DFT results

Ru(CH2C(CH)CH2)* → Ru* + CH2C(CH)CH2* on Ru(10-15) was studied in r2SCAN+rVV10//rev-vdW-DF2 (remark: this method puts whole depositions too far uphill), where its reaction energy at infinite separation of the adsorbed species equals -0.20 eV.